Computed values

When TlAc3O6 (space group Cmc21) is calculated with r2SCAN meta-GGA, the largest principal value of the r2SCAN BTE lattice thermal conductivity tensor at 300 K is 3.71 W/(m·K).
When ZnBeSe2 (space group I-42d, tetragonal) is calculated with r2SCAN meta-GGA, the largest principal value of the r2SCAN BTE lattice thermal conductivity tensor at 300 K is 18.07 W/(m·K) and the r2SCAN isotope effect P = (κ_pure − κ_nat)/κ_nat on the lattice thermal conductivity at 300 K is 7.09 %.
We ran r2SCAN meta-GGA on antiperovskite Li3OBr and found that its largest principal value of the r2SCAN BTE lattice thermal conductivity tensor at 300 K is 5.14 W/(m·K).
When Na2MgSiO4 (space group Pc) is calculated with r2SCAN meta-GGA, the largest principal value of the r2SCAN BTE lattice thermal conductivity tensor at 300 K is 7.38 W/(m·K).
We ran r²SCAN+rVV10 on ordered ZnSn0.5Ge0.5P2 (space group I-4, tetragonal) and found that its largest principal value of the r2SCAN BTE lattice thermal conductivity tensor at 300 K is 34.67 W/(m·K).
We ran r2SCAN meta-GGA on NaScTe2 (space group R-3m, rhombohedral) and found that its largest principal value of the r2SCAN BTE lattice thermal conductivity tensor at 300 K is 3.32 W/(m·K).
When AlSiTe3 (space group P-31m, trigonal) is calculated with r²SCAN+rVV10, the largest principal value of the r2SCAN BTE lattice thermal conductivity tensor at 300 K is 6.56 W/(m·K).
When AgTa3O8 (space group P21/c, monoclinic) is calculated with r2SCAN meta-GGA, the largest principal value of the r2SCAN BTE lattice thermal conductivity tensor at 300 K is 3.35 W/(m·K).